DFT results

Al₂GaN₃, film with its surfaces parallel to the (010) planes, thickness ≈ 14 Å, indexed as {110} in the underlying cubic cell, B substituted for the outermost Al by r²SCAN => valence band maximum below the vacuum level 6.00 eV
GeInMg₂Sr(100) (I4mm), film thickness 4.5 Å by r²SCAN => avg. NN distance r_NN 2.772 Å, geometric slab thickness excluding atomic radii 2.889 Å, minimum atomic pair distance r_min 2.638 Å
Cd₂SeTe₂Zn (P3m1), Cl-for-Se substitution (next to 3 Cd and 1 Zn), sublattice concentration 1/6 by r2SCAN+D3(BJ)-ATM (remark: doubtful: the moment doesn't fit the electron count, so bands are partly filled on this k-mesh) => total spin magnetic moment of the cell 0.555 μB, maximum local spin moment 0.024 μB
W3Mo (P4/nmm), (100) surface, 4.7 Å film by SevenNet-l3i5 (machine-learned potential) => specific surface energy 4.68 J m⁻²
Al₃Nb₂Zn(101̄0) (P6₃/mmc), film thickness 8.9 Å by r2SCAN+SOC => specific surface energy 2.02 J m⁻²
Al₆Co₅Pt (Cmmm), neutral Al on the Co site (site 3 of 3), vs. pure elements, 36 atoms/cell by PET-OMat-S (machine-learned potential) => ΔE_f 1.45 eV
NaBaNb2O6 (Cmmm) by PBEsol => density of states within about 0.4 eV of the Fermi energy 0.177 states/eV per atom
Al₆CoRu₅ (P4/mmm), neutral Ru vacancy (site 3 of 3), supercell size: 24 atoms by PBEsol => density of states within about 0.4 eV of the Fermi energy 0.669 states/eV per atom